According to r2SCAN+rVV10, PbS [I4/mmm] has an energy offset between the first and second valence bands of 0.78 eV.